First-principles data

Compound; Symmetry; Functional; Remark; Theoretical energy band gap [eV]; lab value
beta-Tl4CrI6; -; DFT-HSE06; -; 2.47; -
triclinic ZnC6H2O4N2·2H2O; P-1; DFT-HSE06; -; 3.61; -
Sr6CaHf(BO3)6; R-3; GW (G0W0@r²SCAN); -; 7.69; -
rhombohedral NiTi3S6; R-3; DFT-HSE06; -; 0.00; Ni0.3333TiS2 (alloy): band gap 0 eV (a metal, no gap)
tetragonal Nb2RuAu; I4/mmm; DFT-r2SCAN; -; 0.00; -
cubic Ru2ZnGe; Fm-3m; DFT-HSE06; -; 0.00; -
cubic Sr5Ir6O18; Im-3; DFT-HSE06; -; 0.00; -
HoBi2O4Cl; P4/mmm; DFT-HSE06; 4f levels left out; 2.43; -
Y2Cu2Ga3; C2/m; DFT-r2SCAN; -; 0.00; -
trigonal Zr2N; P-3m1; DFT-r2SCAN; -; 0.00; -
monoclinic CsRb2HfBr8; P2/m; r²SCAN+rVV10; -; 0.00; -
monoclinic RbLiYCl5; C2/c; DFT-HSE06; -; 6.24; -
monoclinic Yb2O2(SO4); C2/c; DFT-HSE06; -; 4.28; -
C12H20CoN10O6; P-1; DFT-HSE06; -; 3.83; -
rhombohedral LiYS2; R-3m; DFT-HSE06; -; 2.90; -
C2H8N4O6Zn; P-1; DFT-HSE06; -; 5.86; -
orthorhombic Ba2OS; Pmn21; DFT-HSE06; -; 3.26; -
Br; Cmce; DFT-HSE06; -; 2.51; -
rhombohedral CaBi2MnO6; R3; DFT-HSE06; -; 2.84; -
monoclinic Na2Lu3(TeO3)4I3; P2/c; DFT-HSE06; -; 3.06; -
monoclinic Ca4Ag5Au2; P2/m; DFT-r2SCAN; -; 0.00; -
cubic K6O(SO4)2; Fm-3m; DFT-HSE06; -; 3.75; -
monoclinic K2LaAcTe4; P2/m; DFT-HSE06; -; 2.33; -
Fr5AuH4; Immm; r²SCAN+rVV10; -; 1.73; -